Crystal, Space group, Theory, Theoretical E_gap [eV]
CsMgBr3, P63/mmc, PBEsol+D3(BJ), 4.26